Simulation summary

crystal; space group; functional; magnetic moment per atom [μ_B/atom]
half-Heusler PdSnZr; -; r2SCAN; 0.0
hafnium sulfide (Hf₃S₄); No. 65; r2SCAN; 0.0
wurtz-kesterite Li₂S₄SnZn; -; r2SCAN; 0.0
Gd3InO6; Ia-3; r2SCAN; 0.0